Calculated properties

Calculations on SbPO5 [C2/c, No. 15] (+1.2% shear strain between [010] and [100]) with LDA yield a calculated band gap of 3.00 eV. Calculations on InLiO [P4/mmm] (at 5 GPa) with PW91 yield an average DOS within approximately ±0.2 eV of the Fermi level of 0.148 states/eV per atom.